Calculated properties

r2SCAN meta-GGA predicts that interstitial O at the asymmetric 48.9° Σ51 (1 -4 0)/(-10 -2 7) grain boundary in bcc Mo (121 sites prescreened with a machine-learned potential, this one at rank 63 from the most stable, 0.81 solute atoms per square nanometre) (remark: not checked against measurements) has a segregation energy from its most stable site in bulk Mo (negative if bound) of -1.68 eV.